First-principles data

We ran DFT-PBEsol on a (001) slab of Fe$_{2}$Pd$_{8}$Al [C2/m] (5.8 Å thick layer) and found that its mean NN distance is 2.562 Å, its film thickness t from the outermost nuclear positions is 4.964 Å and its min. internuclear distance is 2.526 Å.
When a (110) thin film of Sr$_{4}$Mg$_{3}$ (thickness ≈ 9 Å, Al substituted for the outermost Mg) is calculated with DFT-PBEsol, the mean NN distance is 3.279 Å, the thickness excluding van der Waals radii is 6.074 Å and the distance from a substituent to the closest unsubstituted atom of the slab is 2.883 Å.
We ran DFT-PBEsol on a (100) slab of CaCo$_{2}$P$_{2}$ [I4/mmm] (3.8 Å thick layer) and found that its mean NN distance is 2.255 Å, its film thickness t from the outermost nuclear positions is 2.113 Å and its min. internuclear distance is 2.130 Å.
We ran DFT-PBEsol on a (100) slab of UCoP$_{2}$ [P4/nmm] (7.3 Å thick layer) and found that its mean NN distance is 2.406 Å, its film thickness t from the outermost nuclear positions is 5.643 Å and its min. internuclear distance is 2.187 Å.
When an atomically thin sheet of PtS$_{2}$Cl$_{2}$ [C2/m] (3-layer) is calculated with HSE06+D3, the mean NN distance is 2.213 Å, the thickness excluding van der Waals radii is 18.20 Å and the mean interlayer spacing ⟨d⟩ is 6.897 Å.
When a (100) slab of CaAg$_{2}$GaS$_{4}$ [I$\bar{4}$2m] (10.2 Å thick layer) is calculated with DFT-r2SCAN, the mean NN distance is 2.391 Å, the film thickness t from the outermost nuclear positions is 9.395 Å and the min. internuclear distance is 2.263 Å.
When a (100) slab of TaAuAl [P4/nmm] (8.5 Å thick layer) is calculated with DFT-r2SCAN, the mean NN distance is 2.623 Å, the film thickness t from the outermost nuclear positions is 6.710 Å and the min. internuclear distance is 2.579 Å.
We ran r2SCAN+rVV10 on an atomically thin sheet of ilmenite-type SnTiO$_{3}$ [R$\bar{3}$] (2-layer) and found that its mean NN distance is 1.965 Å, its thickness excluding van der Waals radii is 11.26 Å and its mean interlayer spacing ⟨d⟩ is 6.865 Å.
We ran DFT-r2SCAN on the (110) surface of CeSi2 [I41/amd] (8.6 Å film) and found that its mean NN distance is 2.580 Å, its film thickness t from the outermost nuclear positions is 7.247 Å and its min. internuclear distance is 2.312 Å.
We ran DFT-HSE06 on the (10-11) surface of CaTiO3 [R-3] (17.4 Å film) and found that its mean NN distance is 1.933 Å, its film thickness t from the outermost nuclear positions is 16.91 Å and its min. internuclear distance is 1.740 Å.
We ran DFT-r2SCAN on the (10-10) surface of Nb2ZnAl3 [P63/mmc] (8.9 Å film) and found that its mean NN distance is 2.615 Å, its film thickness t from the outermost nuclear positions is 7.972 Å and its min. internuclear distance is 2.414 Å.
We ran DFT-r2SCAN on a (110) slab of PtCu [Pmc2$_{1}$] (7.9 Å thick layer) and found that its mean NN distance is 2.558 Å, its film thickness t from the outermost nuclear positions is 6.681 Å and its min. internuclear distance is 2.473 Å.
We ran DFT-HSE06 on a (100) slab of NaIO$_{3}$ [Pnma] (12.8 Å thick layer) and found that its mean NN distance is 1.917 Å, its film thickness t from the outermost nuclear positions is 11.71 Å and its min. internuclear distance is 1.792 Å.
We ran DFT-PBEsol on the (10-10) Li3CeBi2 surface [P-3m1, trigonal] (12.1 Å thick film) and found that its mean NN distance is 2.851 Å, its film thickness t from the outermost nuclear positions is 11.03 Å and its min. internuclear distance is 2.736 Å.
When the (110) surface of Y3AgCu2 [P4/mmm] (9.8 Å film) is calculated with DFT-r2SCAN, the mean NN distance is 2.857 Å, the film thickness t from the outermost nuclear positions is 7.585 Å and the min. internuclear distance is 2.789 Å.
We ran DFT-PBEsol on a (110) slab of FeCo$_{4}$Al$_{3}$ [P4/mmm] (10.0 Å thick layer) and found that its mean NN distance is 2.399 Å, its film thickness t from the outermost nuclear positions is 8.238 Å and its min. internuclear distance is 2.316 Å.
We ran DFT-HSE06 on a (100) slab of CuIrS$_{2}$ [P2/m] (5.9 Å thick layer) and found that its mean NN distance is 2.362 Å, its film thickness t from the outermost nuclear positions is 5.052 Å and its min. internuclear distance is 2.321 Å.
When a (100) slab of Mo$_{8}$Cr [I4/mmm] (9.3 Å thick layer) is calculated with DFT-r2SCAN, the mean NN distance is 2.571 Å, the film thickness t from the outermost nuclear positions is 7.496 Å and the min. internuclear distance is 2.462 Å.
When a (100) slab of SrYSe$_{2}$F [P4/nmm] (4.1 Å thick layer) is calculated with DFT-PBEsol, the mean NN distance is 2.531 Å, the film thickness t from the outermost nuclear positions is 3.069 Å and the min. internuclear distance is 2.377 Å.
We ran r2SCAN+D3(BJ) on an atomically thin sheet of HfTiSe$_{2}$Te$_{2}$ [Cm] (2-layer) and found that its mean NN distance is 2.656 Å, its thickness excluding van der Waals radii is 10.04 Å and its mean interlayer spacing ⟨d⟩ is 6.509 Å.
When a (010) slab of TiTa [Cmmm] (8.0 Å thick layer) is calculated with DFT-r2SCAN, the mean NN distance is 2.785 Å, the film thickness t from the outermost nuclear positions is 6.246 Å and the min. internuclear distance is 2.767 Å.
When a (110) slab of Sc$_{5}$FeZn$_{4}$ [P4/mmm] (4.6 Å thick layer) is calculated with DFT-PBEsol, the mean NN distance is 2.624 Å, the film thickness t from the outermost nuclear positions is 3.039 Å and the min. internuclear distance is 2.259 Å.
We ran DFT-r2SCAN on a (010) slab of Ba$_{2}$GeBi$_{2}$ [C2/m] (9.2 Å thick layer) and found that its mean NN distance is 2.988 Å, its film thickness t from the outermost nuclear positions is 7.155 Å and its min. internuclear distance is 2.656 Å.
We ran DFT-HSE06 on a (010) slab of MgAg$_{2}$SiSSe$_{3}$ [Cm] (16.2 Å thick layer) and found that its mean NN distance is 2.344 Å, its film thickness t from the outermost nuclear positions is 16.16 Å and its min. internuclear distance is 2.152 Å.
When a (010) slab of Ti$_{3}$Se [Cmcm] (9.4 Å thick layer) is calculated with DFT-r2SCAN, the mean NN distance is 2.573 Å, the film thickness t from the outermost nuclear positions is 8.068 Å and the min. internuclear distance is 2.532 Å.
When a (010) slab of Sr$_{2}$MgPt$_{2}$Sn$_{3}$ [Cm] (8.8 Å thick layer) is calculated with DFT-r2SCAN, the mean NN distance is 2.790 Å, the film thickness t from the outermost nuclear positions is 7.179 Å and the min. internuclear distance is 2.641 Å.
When a (100) slab of MoFeRhNi [I$\bar{4}$m2] (3.6 Å thick layer) is calculated with DFT-PBEsol, the mean NN distance is 2.425 Å, the film thickness t from the outermost nuclear positions is 2.040 Å and the min. internuclear distance is 2.383 Å.
When a (100) slab of YPt$_{2}$GaSi [P4/nmm] (6.2 Å thick layer) is calculated with DFT-r2SCAN, the mean NN distance is 2.543 Å, the film thickness t from the outermost nuclear positions is 4.459 Å and the min. internuclear distance is 2.329 Å.
We ran DFT-r2SCAN on the (100) surface of KCuFCl2 [I4/mcm] (7.0 Å film) and found that its mean NN distance is 2.280 Å, its film thickness t from the outermost nuclear positions is 6.584 Å and its min. internuclear distance is 1.944 Å.
We ran DFT-r2SCAN on the (10-10) surface of CoCuSn2 [P-3m1] (13.8 Å film) and found that its mean NN distance is 2.525 Å, its film thickness t from the outermost nuclear positions is 12.32 Å and its min. internuclear distance is 2.491 Å.
We ran DFT-r2SCAN on the (101) surface of V4CrIr5 [P4/mmm] (10.7 Å film) and found that its mean NN distance is 2.505 Å, its film thickness t from the outermost nuclear positions is 9.922 Å and its min. internuclear distance is 2.393 Å.
When a (11$\bar{2}$0) slab of Ru$_{2}$Co$_{2}$NiAl$_{5}$ [R$\bar{3}$m] (4.1 Å thick layer) is calculated with DFT-PBEsol, the mean NN distance is 2.461 Å, the film thickness t from the outermost nuclear positions is 2.751 Å and the min. internuclear distance is 2.354 Å.